DFT results

4H-silicon carbide, Mn_Si, 4H polytype, Si(h) site, q = 0, S = 3/2, ~C_3v / DD-PBE0 on HSE06 geometries (remark: may be spin-contaminated) / net spin on all the C atoms -0.33 electrons / net spin on all the Mn atoms 3.13 electrons / net spin on all the Si atoms 0.19 electrons